Calculated properties

HfNbSiGeO8 (space group I-4m2) by LDA -> density of states within about 0.4 eV of the Fermi energy 0.306 states/eV per atom
Cd2Zn3S3Se2 (space group R3m) by MACE-MPA-0 (machine-learned potential) -> cell volume per atom 24.0 Å³/atom
SnSiO4 (space group P2), [010] axis strained by -4.5%, remaining dimensions unchanged by GGA-PBE -> calculated lowest direct bandgap 2.207 eV
ScAlO3 (space group R3c) by GGA-PBE (remark: doubtful) -> average electron effective mass 2.79 m_0
Sc2InN3 (space group Immm), [100] axis strained by -3.6%, remaining dimensions unchanged by GGA-PBE -> total (electronic + ionic) dielectric constant 43.1
La2Au4HgGe (space group R-3m) by PBEsol+D3(BJ) -> density of states within about 0.2 eV of the Fermi energy 0.441 states/eV per atom
CoCuC2 (space group Amm2) by r²SCAN -> density of states within about 0.2 eV of the Fermi energy 0.466 states/eV per atom, average band velocity magnitude at E_F 2.437 10⁵ m/s, spin polarization near E_F -23.76 %, maximum local spin moment 1.698 Bohr magnetons
rock-salt VN (space group Fm-3m) by r²SCAN -> density of states within about 0.2 eV of the Fermi energy 0.828 states/eV per atom, average band velocity magnitude at E_F 4.483 10⁵ m/s
HfZrO4 (space group Pban) by RPBE -> calculated lowest direct bandgap 4.278 eV
SnPbGeSi (space group Pmm2), (001)-plane biaxial strain: +3%, cell clamped out of plane by PW91 -> density of states within about 0.4 eV of the Fermi energy 0.121 states/eV per atom
MnSeTe (space group P21/c), -2.4% uniaxial strain along [001] by GGA-PBEsol -> net magnetization 0.28 μ_B/atom
GeSi7 (space group R3m) by GFN1-xTB (tight binding) -> average electron effective mass 0.31 m_0
Al4NP2As (space group R3m) by GFN1-xTB (tight binding) -> min. optical phonon freq. at Γ (imag. as negative) 45.41 1/cm
1T-TiTe2 (space group P-3m1) by GGA-PBE -> density of states within about 0.2 eV of the Fermi energy 0.487 states/eV per atom, average band velocity magnitude at E_F 4.044 10⁵ m/s, direction-averaged ω_p 2.981 eV, unscreened plasma energy in the basal plane 3.422 eV, ⟨ρλ⟩ (orientational average) 25.00 10⁻¹⁶ Ω m², ρλ perpendicular to the c-axis 19.05 10⁻¹⁶ Ω m²
Y3Sc2AlN6 (space group Cm), ε_biax = +0.8% in the (100) plane by GGA-PBEsol -> cell volume per atom 12.5 Å³/atom
La4LiGaO8 (space group C2/m) by GGA-PBEsol -> cell volume per atom 13.1 Å³/atom